Simulation summary

| formula | space group | system | theory | remark | result |
|---|---|---|---|---|---|
| NbSnS2Se2 | Pm | - | rev-vdW-DF2 | doubtful: it includes the strain energy of another functional's geometry | formation energy from the elements -0.62 eV/atom |
| fluorite-type CoSi2(111) surface | - | 9.2 Å film | vdW-DF-cx | - | density of states within about 0.2 eV of the Fermi energy 0.691 states/eV per atom |
| CoNiCu intermetallic | I4mm | - | GGA-PBE | doubtful: it includes the strain energy of another functional's geometry | formation energy from the elements 0.09 eV/atom |
| ZrTi2N3 (zirconium titanium nitride) | P-3m1 | neutral H interstitial, 24-atom cell, from the pure elements | rSCAN | doubtful: it includes the strain energy of another functional's geometry | formation energy 1.74 eV |
| MgHgZn3S5 (magnesium mercury zinc sulfide) | Cm | - | GGA-PBEsol | - | cell parameter a 6.739 Å; length of lattice vector b 3.891 Å; c-axis length 16.20 Å |
| Ti2CN | R-3m | neutral N-site vacancy, 28-atom cell, from the pure elements | GGA-PBEsol | - | formation energy 2.70 eV |
| VSnS4 (vanadium tin sulfide) | P2/m | two-dimensional structure, 1 layer | PBE+D3(BJ) | - | cell parameter a 3.427 Å; length of lattice vector b 6.226 Å |
| rock-salt YSb | Fm-3m | Sr replacing Y, 1 in 16 | GGA-PBE | - | cell parameter a 6.234 Å; ⟨d_NN⟩ (dopant site, 6-fold coordination) 3.200 Å; change in cell volume per atom 1.330 % |